DFT results

Within ωB97M-V/C-PCM//B3LYP-D4, the aqueous cleavage of the Al-N bond of Al(OH)2(H2O)-NHAl(OH)2(H2O) (a cluster model of AlN) by HBr (3 further explicit waters, etchant at 1 mol/L, its parts already together, a path on which the metal first binds the new group) (remark: this method missed its lab check; the metal has fewer neighbors than in many solids, so may react far more easily than its film; the metal may hold too few waters; ωB97M-V's barriers on metals are below measured ones; forms with a further bridge, which can be much lower, were left out) is found to have a Gibbs free energy barrier at 25 °C (largest rise from the reactants or any preceding minimum) of 81.2 kJ/mol and a decadic logarithm of the Eyring–Polanyi rate per bond in s⁻¹ at 25 °C with the pre-formed etchant complex at 1 mol dm⁻³ of -1.4.
Within ωB97M-V/SMD//B3LYP-D4, Si–O bond cleavage in the low-k organosilicate cluster model Si(OSiH3)(CH3)2–OSiH3 by HF with H3PO4 in aqueous solution (3 further explicit waters, etchant at 1 mol/L, its parts already together, an alternative to the lowest path found, direct path with no adduct) (remark: this method missed its lab check) is found to have a Gibbs free energy barrier at 25 °C (largest rise from the reactants or any preceding minimum) of 90.8 kJ/mol.
Ta–O bond cleavage in TaO(OH)2-OTaO(OH)2 (a cluster model of Ta2O5) by HF2⁻ in aqueous solution (3 further explicit waters, etchant at 1 mol/L, an alternative to the lowest path found, a path on which the metal first binds the new group) was studied in PBE0-D3(BJ)/SMD//B3LYP-D4 (remark: this method missed its lab check; the metal has fewer neighbors than in many solids, so may react far more easily than its film; the metal may hold too few waters; ωB97M-V's barriers on metals are below measured ones; forms with a further bridge, which can be much lower, were left out), where its Gibbs free energy barrier at 25 °C (largest rise from the reactants or any preceding minimum) equals 60.0 kJ/mol.
Within PBE0-D3(BJ)/SMD//B3LYP-D4, Si-H scission by F⁻ (aq., SiH(SiH3)(OH)-H cluster for Si) (3 further explicit waters, etchant at 1 mol/L, associative path) (remark: this method missed its lab check) is found to have a Gibbs free energy barrier at 25 °C (largest rise from the reactants or any preceding minimum) of 76.4 kJ/mol and a log10 k (Eyring, per bond, k in s⁻¹, 25 °C, 1 M etchant) of -0.6.
Within ωB97M-V/SMD//B3LYP-D4, the aqueous cleavage of the Si-N bond of Si(OH)F2-NHSiH3 (a cluster model of silicon nitride) by H2PO4⁻ (3 further explicit waters, etchant at 1 mol/L, associative path) (remark: this method missed its lab check; ωB97M-V's Si-N barriers are far below those from measured etch rates) is found to have a Gibbs free energy barrier at 25 °C (largest rise from the reactants or any preceding minimum) of 21.9 kJ/mol, a log10 k (Eyring, per bond, k in s⁻¹, 25 °C, 1 M etchant) of 9.0 and a log k2 (Eyring, per bond, k2 in M⁻¹ s⁻¹, 25 °C, infinite dilution) of 9.0.
Within PBE0-D3(BJ)/SMD//B3LYP-D4, the wet-etch step in which HF and H3O⁺ in water jointly break the Y-O bond of the Y2O3 cluster model Y(OH)F(H2O)-OY(OH)2(H2O) (3 further explicit waters, etchant at 1 mol/L, its parts already together, a path on which the metal first binds the new group) (remark: this method missed its lab check; the metal has fewer neighbors than in many solids, so may react far more easily than its film; the metal may hold too few waters; ωB97M-V's barriers on metals are below measured ones; forms with a further bridge, which can be much lower, were left out) is found to have a Gibbs free energy barrier at 25 °C (largest rise from the reactants or any preceding minimum) of 35.2 kJ/mol and a decadic logarithm of the Eyring–Polanyi rate per bond in s⁻¹ at 25 °C with the pre-formed etchant complex at 1 mol dm⁻³ of 6.6.
the aqueous cleavage of the Ge-Ge bond of Ge(GeH3)(OH)2-GeH3 (a cluster model of germanium) by HF2⁻ (3 further explicit waters, etchant at 1 mol/L, an alternative to the lowest path found, associative path) was studied in LC-ωPBE-D3(BJ)/SMD//B3LYP-D4 (remark: this method missed its lab check; ωB97M-V's barriers for Ge and SiGe are far above those from measured etch rates), where its Gibbs free energy barrier at 25 °C (largest rise from the reactants or any preceding minimum) equals 136.4 kJ/mol.
the aqueous cleavage of the Si-B bond of SiF3-BH3⁻ (a cluster model of boron-doped silicon) by water (3 further explicit waters, in pure water, associative path) was studied in r2SCAN-D4/SMD//B3LYP-D4 (remark: this method missed its lab check), where its Gibbs free energy barrier at 25 °C (largest rise from the reactants or any preceding minimum) equals 122.7 kJ/mol and its common logarithm of the transition-state theory (TST) rate per bond per second in pure water at 25 °C equals -8.7.
Within PBE0-D3(BJ)/SMD//B3LYP-D4, Si–N bond scission by N(CH3)4⁺/OH⁻ in water for the Si(NH2)2(OH)-NH2 cluster model of silicon nitride (3 further explicit waters, etchant at 1 mol/L, its parts already together, an alternative to the lowest path found, direct path with no adduct) (remark: this method missed its lab check; ωB97M-V's Si-N barriers are far below those from measured etch rates) is found to have a Gibbs free energy barrier at 25 °C (largest rise from the reactants or any preceding minimum) of 80.5 kJ/mol.
Within r2SCAN-D4/SMD//B3LYP-D4, the aqueous-phase reaction of F⁻ with SiF3-SiH2OH (Si cluster model) that breaks the Si-Si bond (3 further explicit waters, etchant at 1 mol/L, an alternative to the lowest path found, associative path) (remark: this method missed its lab check) is found to have a Gibbs free energy barrier at 25 °C (largest rise from the reactants or any preceding minimum) of 92.0 kJ/mol.
the aqueous cleavage of the Si-N bond of Si(SiH3)3-NHSiH3 (a cluster model of silicon-rich nitride) by water (helped by H3PO4) (3 further explicit waters, etchant at 1 mol/L, direct path with no adduct) was studied in r2SCAN-D4/SMD//B3LYP-D4 (remark: this method missed its lab check; ωB97M-V's Si-N barriers are far below those from measured etch rates), where its Gibbs free energy barrier at 25 °C (largest rise from the reactants or any preceding minimum) equals 43.7 kJ/mol and its log10 k (Eyring, per bond, k in s⁻¹, 25 °C, 1 M etchant) equals 5.1.
water-induced Ge–O bond scission in aqueous Ge(OH)3-OGe(OH)3 (a molecular model of GeO2) (2 further explicit waters, in pure water, associative path) was studied in ωB97M-V/SMD//B3LYP-D4 (remark: this method missed its lab check), where its Gibbs free energy barrier at 25 °C (largest rise from the reactants or any preceding minimum) equals 59.5 kJ/mol and its common logarithm of the transition-state theory (TST) rate per bond per second in pure water at 25 °C equals 2.4.